Calculated properties

TaN(001)/amorphous Al2O3/TaN(001) with an excess of 4.8 O atoms nm⁻², Al on Ta's site (0.3 Å outside the electrode's outer plane; nearest its centre are Al at 0.0 Å, O at 1.8 Å and N at 1.8 Å) in a stack; PBEsol on r²SCAN geometries (remark: atoms' shifts narrowly missed their lab check; one small model of the interface; the stack has a lower, rebuilt form); defect-induced Ta 4f BE shift in the initial-state approximation (one atom, 2.9 Å from the defect center): 0.08 eV; defect-induced Al 2p BE shift in the initial-state approximation (one atom, 3.0 Å from the defect center): 0.12 eV; initial-state Ta 4f core-level shift (CLS) in binding energy due to the defect for a single atom at 3.1 Å from its centre (3rd highest in value of 3 inequivalent sites there): -0.28 eV; initial-state Ta 4f core-level shift (CLS) in binding energy due to the defect for a single atom at 3.1 Å from its centre (2nd highest in value of 3 inequivalent sites there): 0.04 eV; initial-state ΔBE(Ta 4f) due to the defect (single atom, highest ΔBE of 3 site types 3.1 Å from defect center): 0.26 eV; defect-induced O 1s BE shift in the initial-state approximation (one atom, 3.1 Å from the defect center): -0.16 eV